Simulation summary

Crystal	System	Method	Remark	Activation energy for molecular desorption from the Arrhenius equation at 400 °C [eV]	log10 of the frequency factor for molecular desorption in s⁻¹ at 400 °C	log10 k_des (k_des in s⁻¹) for desorption of the intact molecule at 250 °C	log10 k_des (k_des in s⁻¹) for desorption of the intact molecule at 400 °C	log10 k_des (k_des in s⁻¹) for desorption of the intact molecule at 550 °C
OH-terminated amorphous Al2O3 (7.2 OH nm⁻²)	MoO2Br2 adsorbed on a full inhibitor layer of bis(dimethylamino)dimethylsilane (bound by SiMe2(NMe2)2 + H* → SiC4H12N* + C2H7N; 1.8 per nm²), less one molecule per cell,, 1.11 nm² cell	transition-state theory on r2SCAN+rVV10	not checked against measurements; one patch of a glass that a learned potential made; the slab has a lower form; with estimated vibrations	1.52	18.4	3.8	7.1	9.1